Calculated properties

the gas-phase dissociative ionization e⁻ + IrO2I → IrO2⁺ + I + 2 e⁻ by PBE0-D3(BJ)//ωB97X-D3(BJ) (remark: not checked against measurements; includes a large, rough spin-orbit shift) => thermochemical threshold energy at 0 K 13.20 eV
a-HfO$_{2}$ on a-InGaZnO$_{4}$, O atom (bonded to 2 Zn at 1.85 to 1.89 Å and 1 In at 2.01 Å; 2.8 Å from the defect's centre; 0.2 Å into the amorphous InGaZnO4 from the interface) at an O vacancy with added F (charge +1; 2.6 Å into the amorphous InGaZnO4 from the interface) in a stack by r2SCAN ΔSCF on HSE06 geometries (remark: atoms' shifts narrowly missed their lab check; one small model of the interface; includes a wider rearrangement of the stack) => core-level O 1s binding-energy shift (relative to the mean line inside the amorphous InGaZnO4 without the defect) -0.37 eV